Computed values

Zr5As2Te4 [R-3m, #166]
functional: r2SCAN+rVV10
ratio of absorption cross-section to particle volume for a small sphere suspended in water at wavelengths of 400 to 700 nm: 18 μm²/μm³
ratio of absorption cross-section to particle volume for a small sphere suspended in water at wavelengths of 700 to 1350 nm: 5.1 μm²/μm³

C14H14F2N2NiO10S2 [P-1, #2]
functional: r2SCAN+rVV10
magnitude of C_Q(Ni): 15.5 MHz
highest zero-field quadrupole resonance frequency of the Ni nuclei: 8.16 MHz
sulfur electric field gradient (V_zz): -2.15 ×10²¹ V/m²
η_Q(S): 0.85
magnitude of C_Q(S): 3.61 MHz
highest zero-field quadrupole resonance frequency of the S nuclei: 2.01 MHz

Ho5Si3B [P63/mcm, #193]
functional: DFT-r2SCAN
L* (CIELAB colour): 73
CIE 1976 a* coordinate: 0.00
color parameter b*: 1
CIELAB chroma C*: 1

GaPt2 [Pmma, #51]
functional: DFT-r2SCAN
elastic constant C44: 91.3 GPa
elastic constant C55: 54.6 GPa
elastic constant C66: 91.0 GPa